{"compound": "Si: silicon with 2 Na and 1 H added, and 1 Si removed, in charge state −1, structure 91fd56", "method": "r2SCAN meta-GGA", "ΔE vs. initial structure [eV]": -0.86}